First-principles data

Within DFT-r2SCAN, cubic CuFeZr₂ [Fm3̄m, #225] is found to have an imaginary part of the interband dielectric function at 0.5 eV of 57, an imaginary part of the interband dielectric function at 0.75 eV of 34, an imaginary part of the interband dielectric function at 1 eV of 35, an imaginary part of the interband dielectric function at 1.25 eV of 26, an imaginary part of the interband dielectric function at 1.5 eV of 18 and an imaginary part of the interband dielectric function at 2 eV of 16.

Within r2SCAN+U, orthorhombic RuCr₂MnO₈ [Cmmm, #65] is found to have a modulus of rigidity of 112 GPa, an elastic modulus (E) of 288 GPa, a Poisson's ratio of 0.29, a volumetric mass density of 5.49 g/cm^3, a modulus of hydrostatic compression of 227 GPa and a universal anisotropy of 2.2.